formula & space group & case & functional & remark & highest stable charge state [e] & q_min (lowest stable charge state) [e] \\
\hline
beta-MoSi2 & P6_222 & point defect I_Si & DD-RSH-CAM & a charge may not be stable; a further charge may be stable; this method missed its lab check & 3 & -1 \\